Experiment gives MoBaO3 (Pm-3m) a shear modulus of 94 GPa (cubic perovskite). cubic perovskite MoBaO3 was studied in r²SCAN+rVV10, where its shear modulus of elasticity equals 99 GPa and its elastic modulus equals 253 GPa.
Within r²SCAN+rVV10, Ca11Li2Si4S14 (P-3m1) is found to have a shear modulus of elasticity of 39 GPa and an elastic modulus of 98 GPa.
CuBiTe2 (Pnma) was studied in r²SCAN+rVV10, where its shear modulus of elasticity equals 19 GPa and its elastic modulus equals 50 GPa.
Within r2SCAN meta-GGA, Au3TlS2 (Ima2) is found to have a shear modulus of elasticity of 11 GPa and an elastic modulus of 30 GPa.
Os4TiMgSc4 (P4/m) was studied in DFT (PBEsol), where its shear modulus of elasticity equals 63 GPa and its elastic modulus equals 165 GPa.
Within r²SCAN+rVV10, HfBi6Te2 (P-3m1) is found to have a shear modulus of elasticity of 15 GPa and an elastic modulus of 39 GPa.
BeLiNaF4 (Pnma) was studied in r2SCAN meta-GGA, where its shear modulus of elasticity equals 25 GPa and its elastic modulus equals 63 GPa.
Within r2SCAN meta-GGA, WFeSn (F-43m) is found to have a shear modulus of elasticity of 84 GPa and an elastic modulus of 223 GPa.
Within r2SCAN meta-GGA, barium selenite (Cc) is found to have a shear modulus of elasticity of 16 GPa and an elastic modulus of 43 GPa.
TiLiO2 (Fddd) was studied in r²SCAN+U, where its shear modulus of elasticity equals 91 GPa and its elastic modulus equals 224 GPa.
NaKTeS2 (Cmc21) was studied in r²SCAN+rVV10, where its shear modulus of elasticity equals 14 GPa and its elastic modulus equals 36 GPa.
VSiP2O8 (Pccn) was studied in r²SCAN+U, where its shear modulus of elasticity equals 26 GPa and its elastic modulus equals 60 GPa.
Within r²SCAN+U+rVV10, nickel orthotitanate (Fd-3m) is found to have a shear modulus of elasticity of 74 GPa and an elastic modulus of 198 GPa.
Within r²SCAN+rVV10, BaAu2SiTe4 (I222) is found to have a shear modulus of elasticity of 10 GPa and an elastic modulus of 26 GPa.
Within r2SCAN meta-GGA, AuGe5Te4 (R-3m) is found to have a shear modulus of elasticity of 8 GPa and an elastic modulus of 22 GPa.
Within r2SCAN meta-GGA, V2Os6C (P-3m1) is found to have a shear modulus of elasticity of 226 GPa and an elastic modulus of 565 GPa.
Within r2SCAN meta-GGA, Rh5Ga3O12 (P1) is found to have a shear modulus of elasticity of 115 GPa and an elastic modulus of 299 GPa.
Within r2SCAN meta-GGA, PaSn2Ge (P4/mmm) is found to have a shear modulus of elasticity of 40 GPa and an elastic modulus of 104 GPa.
Within r2SCAN meta-GGA, Pb2GaRh3 (P6/mmm) is found to have a shear modulus of elasticity of 48 GPa and an elastic modulus of 128 GPa.
AlZn4Cu5 (P4/mmm) was studied in r2SCAN meta-GGA, where its shear modulus of elasticity equals 44 GPa and its elastic modulus equals 119 GPa.
Within r2SCAN meta-GGA, BiCu3La3Sb3 (R3c) is found to have a shear modulus of elasticity of 48 GPa and an elastic modulus of 117 GPa.
Within r2SCAN meta-GGA, Tc8V6Nb17O16 (P4/mmm) is found to have a shear modulus of elasticity of 144 GPa and an elastic modulus of 366 GPa.
TlAs2O6 (P-31m) was studied in r²SCAN+rVV10, where its shear modulus of elasticity equals 53 GPa and its elastic modulus equals 139 GPa.
TiCu2O3 (Pmmn) was studied in r²SCAN+U+rVV10, where its shear modulus of elasticity equals 26 GPa and its elastic modulus equals 69 GPa.